DFT results

Ge-doped cubic BN (F-43m) with 1.56% of the N sites substituted (1.3×10²¹ cm⁻³), periodic array of neutral dopants, at the undoped r2SCAN lattice, site symmetry 3m, no spin-orbit coupling by TASK on r2SCAN geometries (remark: not checked against measurements; another form is close in energy, and other methods may prefer it) → calculated mean energy of the lowest minority-spin Ge p level in the gap (above the valence band edge) 1.94 eV, calculated bottom of the lowest minority-spin Ge p level in the gap (above the valence band edge) 1.75 eV, calculated top of the lowest minority-spin Ge p level in the gap (above the valence band edge) 2.19 eV, filling of the lowest minority-spin Ge p level in the gap 100 %, share on Ge of the lowest minority-spin Ge p level in the gap 35 %